* amorphous InZnO_x (In/Zn = 2/1), In atom (with a share of the trapped electrons; neighbours O at 2.12, 2.19, 2.23 and 2.30 Å; nearest metal In at 2.84 Å; 4.78 Å from the defect) at an O vacancy holding one H (charge -1; as H on metal; the missing O was bonded to 4 In; nearest metals In at 2.0 Å, In at 2.2 Å, In at 2.3 Å, In at 2.6 Å and Zn at 3.5 Å): r²SCAN (remark: not checked against measurements; a learned potential made the glass; it may ionize in a larger cell; metals trap two of the electrons, and in HSE06 such forms are almost never as stable as charge +1; without the cell's charged background, about 0.2 eV higher per unit of positive charge; with the core hole its sign may differ) In 1s BE shift (initial state only) vs. mean In BE of the defect-free film 0.23 eV, defect-induced initial-state shift in the In 1s binding energy of the same atom 0.32 eV
* a-InGaZnO (In:Ga:Zn = 2:3:1), In atom (bonded to 5 O; 3.94 Å from the defect) at an O vacancy (charge +2; the missing O was bonded to 2 In, 1 Ga and 1 Zn; nearest metals In at 2.3 Å, Zn at 2.3 Å, In at 2.9 Å, Ga at 2.9 Å and Ga at 3.4 Å): r²SCAN (remark: not checked against measurements; a learned potential made the glass; without the cell's charged background, about 0.2 eV higher per unit of positive charge; with the core hole its sign may differ) In 1s BE shift (initial state only) vs. mean In BE of the defect-free film 0.05 eV, defect-induced initial-state shift in the In 1s binding energy of the same atom 0.12 eV
* a-InGaZnO (In:Ga:Zn = 3:2:1), In atom (bonded to 6 O; 3.88 Å from the defect) at an O vacancy (charge +2; the missing O was bonded to 1 In and 2 Ga; nearest metals In at 2.3 Å, Ga at 2.3 Å, Ga at 2.4 Å, In at 2.9 Å and In at 3.4 Å): r²SCAN (remark: not checked against measurements; a learned potential made the glass; includes a lasting rearrangement of the glass; without the cell's charged background, about 0.2 eV higher per unit of positive charge; with the core hole its sign may differ) In 1s BE shift (initial state only) vs. mean In BE of the defect-free film 0.13 eV, defect-induced initial-state shift in the In 1s binding energy of the same atom -0.04 eV
* a-InGaZnO (In:Ga:Zn = 10:1:1), In atom (bonded to 5 O; to 6 O without the defect; 2.23 Å from the defect) at an O vacancy (charge +2; the missing O was bonded to 3 In and 1 Zn; nearest metals In at 2.0 Å, Zn at 2.2 Å, In at 2.2 Å, In at 2.9 Å and Zn at 3.1 Å): r²SCAN (remark: not checked against measurements; a learned potential made the glass; includes a lasting rearrangement of the glass; without the cell's charged background, about 0.2 eV higher per unit of positive charge; with the core hole its sign may differ) In 1s BE shift (initial state only) vs. mean In BE of the defect-free film 0.35 eV, defect-induced initial-state shift in the In 1s binding energy of the same atom 0.46 eV
* a-InGaZnO (In:Ga:Zn = 5:1:6), In atom (bonded to 5 O; 2.68 Å from the defect) at interstitial H (charge -1; as a hydroxyl; nearest metals In at 2.7 Å, Zn at 2.7 Å, Ga at 2.8 Å, Zn at 2.8 Å and Zn at 3.3 Å): r²SCAN (remark: not checked against measurements; a learned potential made the glass; it may ionize in a larger cell; metals trap two of the electrons, and in HSE06 such forms are almost never as stable as charge +1; without the cell's charged background, about 0.2 eV higher per unit of positive charge; with the core hole its sign may differ) In 1s BE shift (initial state only) vs. mean In BE of the defect-free film -0.07 eV, defect-induced initial-state shift in the In 1s binding energy of the same atom -0.18 eV
* glassy InGaZnO4, In atom (bonded to 6 O; to 5 O without the defect; 3.81 Å from the defect) at an O vacancy holding one H (charge -1; as H on metal; the missing O was bonded to 1 In, 1 Ga and 1 Zn; nearest metals Zn at 1.7 Å, In at 1.9 Å, Ga at 2.3 Å, Ga at 2.6 Å and Ga at 3.1 Å): r²SCAN (remark: not checked against measurements; a learned potential made the glass; it may ionize in a larger cell; metals trap two of the electrons, and in HSE06 such forms are almost never as stable as charge +1; without the cell's charged background, about 0.2 eV higher per unit of positive charge; with the core hole its sign may differ) In 1s BE shift (initial state only) vs. mean In BE of the defect-free film -0.34 eV, defect-induced initial-state shift in the In 1s binding energy of the same atom 0.19 eV
* amorphous InGaO_x (In/Ga = 2/1), In atom (bonded to 5 O; 2.59 Å from the defect) at an O vacancy holding one H (charge -1; as H on metal; the missing O was bonded to 2 In and 1 Ga; nearest metals In at 1.6 Å, Ga at 1.8 Å, In at 2.2 Å, In at 3.5 Å and In at 3.5 Å): r²SCAN (remark: not checked against measurements; a learned potential made the glass; it may ionize in a larger cell; metals trap two of the electrons, and in HSE06 such forms are almost never as stable as charge +1; without the cell's charged background, about 0.2 eV higher per unit of positive charge; with the core hole its sign may differ) In 1s BE shift (initial state only) vs. mean In BE of the defect-free film 0.15 eV, defect-induced initial-state shift in the In 1s binding energy of the same atom 0.13 eV
* a-InGaZnO (In:Ga:Zn = 4:1:1), In atom (bonded to 5 O; 3.44 Å from the defect) at an O vacancy with one H 3.7 Å away (charge -1; as H on metal; the missing O was bonded to 4 In; the metals nearest to the vacant site are Ga at 1.7 Å, In at 1.7 Å, In at 1.8 Å, In at 3.2 Å and Zn at 3.6 Å): r²SCAN (remark: not checked against measurements; a learned potential made the glass; it may ionize in a larger cell; metals trap two of the electrons, and in HSE06 such forms are almost never as stable as charge +1; without the cell's charged background, about 0.2 eV higher per unit of positive charge; with the core hole its sign may differ) In 1s BE shift (initial state only) vs. mean In BE of the defect-free film 0.13 eV, defect-induced initial-state shift in the In 1s binding energy of the same atom 0.14 eV
* amorphous InZnO_x (In/Zn = 5/1), In atom (neighbours O at 2.12, 2.13, 2.14, 2.15, 2.18 and 2.29 Å; nearest metal Zn at 3.09 Å), quenched, defect-free, sample ID 4: r²SCAN (remark: not checked against measurements; a learned potential made the glass) In 1s BE shift (initial state only) vs. mean In BE of the defect-free film -0.50 eV
* a-InGaZnO (In:Ga:Zn = 5:1:3), In atom (bonded to 5 O; 3.27 Å from the defect) at interstitial H (charge -1; as a hydroxyl; nearest metals In at 2.3 Å, Zn at 2.5 Å, In at 2.5 Å, In at 2.7 Å and Zn at 3.0 Å): r²SCAN (remark: not checked against measurements; a learned potential made the glass; metals trap two of the electrons, and in HSE06 such forms are almost never as stable as charge +1; includes a lasting rearrangement of the glass; without the cell's charged background, about 0.2 eV higher per unit of positive charge; with the core hole its sign may differ) In 1s BE shift (initial state only) vs. mean In BE of the defect-free film 0.00 eV, defect-induced initial-state shift in the In 1s binding energy of the same atom 0.04 eV
* amorphous InZnO_x (In/Zn = 1/1), In atom (bonded to 5 O; 2.83 Å from the defect) at interstitial H (charge +1; as a hydroxyl; nearest metals Zn at 2.5 Å, Zn at 2.6 Å, Zn at 2.6 Å, In at 2.6 Å and In at 2.8 Å): r²SCAN (remark: not checked against measurements; a learned potential made the glass; without the cell's charged background, about 0.2 eV higher per unit of positive charge; with the core hole its sign may differ) In 1s BE shift (initial state only) vs. mean In BE of the defect-free film 0.09 eV, defect-induced initial-state shift in the In 1s binding energy of the same atom 0.10 eV
* amorphous InGaO_x (In/Ga = 1/1), In atom (bonded to 5 O; 3.15 Å from the defect) at interstitial H (charge -1; as a hydroxyl; nearest metals Ga at 2.6 Å, In at 2.6 Å, In at 2.6 Å, Ga at 3.1 Å and In at 3.2 Å): r²SCAN (remark: not checked against measurements; a learned potential made the glass; it may ionize in a larger cell; metals trap two of the electrons, and in HSE06 such forms are almost never as stable as charge +1; includes a lasting rearrangement of the glass; without the cell's charged background, about 0.2 eV higher per unit of positive charge; with the core hole its sign may differ) In 1s BE shift (initial state only) vs. mean In BE of the defect-free film 0.09 eV, defect-induced initial-state shift in the In 1s binding energy of the same atom -0.08 eV